Calculated properties

[r²SCAN] Na2AgAuTe2 in Ama2: volume = 27 Å³ per atom